Q: What does PBEsol on r2SCAN geometries give for the recoil ejection of Cl from the surface of chlorinated monoclinic HfO2(-111), with 2.3 terminal Cl and 6.9 bridging Cl per nm² (kick along the outward normal to the Cl atom, which has 3 Cl-Hf bonds to the surface and lies 0.47 Å below the highest atom, 1.31 nm² cell at 0 K) (remark: not checked against measurements)?
A: The ΔE for removal of neutral Cl to infinity (all atoms frozen) is 5.19 eV.